* Ag$_3$CdCl$_6$ in P2$_1$/c: r²SCAN total magnetic moment per atom 0.1 μB per atom
* Ba$_2$LaS$_3$ in P-3m1: r2SCAN+rVV10 average QTAIM atomic volume of Ba 27.3 Å^3, average QTAIM atomic volume of La 23.3 Å^3, average QTAIM atomic volume of S 33.2 Å^3
* K$_3$LiIr$_2$O$_9$ in P6$_3$/mmc: r²SCAN DOS(E$_F$) (with SOC) 0.44 per eV per atom, cohesive energy with SOC 4.09 eV per atom
* hexagonal TcOF$_4$: r2SCAN+rVV10 m$_n$* parallel to the (001) plane 34 m0
* TmHg$_3$ in P6$_3$/mmc: r²SCAN average QTAIM atomic volume of Tm 16.1 Å^3, average QTAIM atomic volume of Hg 24.9 Å^3
* Pd$_{13}$Ag$_3$ in Amm2: r²SCAN mean Bader charge on palladium atoms -0.03 e, mean Bader charge on silver atoms 0.15 e
* CuGePSe in R3m: r²SCAN shear modulus G 35.0 GPa, Young's modulus 91.4 GPa, Poisson's ratio 0.30, ρ 5.02 g/cc, bulk modulus (K) 77.3 GPa, universal anisotropic index 0.66
* TiNi$_9$In$_2$ in P4/mmm: r²SCAN volume per atom 12 Å3/atom
* Li$_2$PbUO$_6$ in R3: r2SCAN with spin–orbit coupling spin splitting of the valence band 30 meV, spin-splitting parameter α of the valence band 0.22 eV Å, energy separation of the spin-split conduction bands 6 meV, spin-splitting coefficient α for conduction electrons 0.09 eV Å
* Zr$_4$Pd$_2$In$_5$ in P2/m: r²SCAN smallest palladium–palladium separation d$_{min}$ 2.75 Å, closest Zr–Pd contact distance 2.81 Å, closest Pd–In contact distance 2.83 Å, smallest indium–indium separation d$_{min}$ 2.95 Å
* Hf$_4$C$_2$SbTe in P-6m2: r²SCAN hyperbolic window width 0.00 eV, mean imaginary part of the interband dielectric function from 800 to 2500 nm 33
* Tl$_2$MgRh$_3$F$_{12}$ in R-3m: HSE calculated bandgap energy 0.0 eV